First-principles data

amorphous InGaZnO4 with a low mass density of 5.53 g cm⁻³, Zn atom (bonded to 5 O at 1.91 to 2.43 Å), defect-free, melt-quenched sample 7; r²SCAN with semicore states (remark: such values missed their lab check; a learned potential made the glass; the sign means little, as η is near 1); quadrupole coupling C_Q of ⁶⁷Zn: -28.6 MHz